Simulation summary

- N on O's site in amorphous InGaZnO4 (cooled at 3 K/ps), at an O site originally bonded to Zn at 1.97 Å, In at 2.10 Å, In at 2.27 Å, In at 2.45 Å, Fermi level at the conduction band minimum, against ½N2 and ½O2: HSE06 (remark: a learned potential made the glass; not checked against measurements, and a related check on crystals missed; a single hole may be bound too weakly; one site in one model) ΔE_f (charge 0) 4.60 eV
- Ru(cyclo[CCHCHCHCHCH])(chd) adsorbed on Ru(0001), chd: 1,3-cyclohexadiene: rev-vdW-DF2 (remark: this method missed its lab check) energy of formation from Ru(s), CH4(g) and H2(g) 10.14 eV
- cyclo[C(CC)CHCHCHCH](ads) on Mo(110): r²SCAN+rVV10//rev-vdW-DF2 (remark: the same calculation in rev-vdW-DF2 missed its lab check) formation energy relative to CH4(g) and H2(g) 6.57 eV
- OH on EtCp-precovered Ir(111) (1.9 EtCp/nm²), lateral cell area: 1.61 nm²: r²SCAN+rVV10//rev-vdW-DF2 (remark: the same calculation in rev-vdW-DF2 missed its lab check on clean surfaces) formation energy relative to H2O(g) and H2(g) 0.06 eV
- Cp adsorbed on Rh(111) precovered with 3.0 I per nm², lateral cell area: 1.01 nm²: RPBE//rev-vdW-DF2 (remark: the same calculation in rev-vdW-DF2 missed its lab check on clean surfaces) formation energy relative to CH4(g) and H2(g) 5.82 eV, ΔE_ads relative to the clean surface (positive = weaker adsorption) 0.27 eV